Compound & Case & Method & Remark & Result \\
\hline
the reaction MoCp(CO)2(NO)* → MoCp(CO)(NO)* + CO* on Mo(110) precovered with 11.4 H per nm² & 1.75 nm² cell & harmonic transition-state theory on RPBE//rev-vdW-DF2 & an adsorbed state may be short-lived; the barrier may be too high, as the path starts above the reactants' lowest state; may be too fast, as any rise to the separated fragments isn't counted & log10 of the forward rate constant in s⁻¹ at 200 °C -0.1; log10 of the forward rate constant in s⁻¹ at 300 °C 2.2; log10 of the forward rate constant in s⁻¹ at 400 °C 3.8 \\
Ge-on-Zn substitutional defect near the amorphous Al$_2$O$_3$/amorphous InGaZn$_4$O$_7$ heterointerface & 2.3 Å from interface 1 on the amorphous InGaZn$_4$O$_7$ side & HSE06 & one site in one model; shallow levels aren't counted & Fermi-level-independent charge state in the band gap of amorphous InGaZn$_4$O$_7$ 2 e \\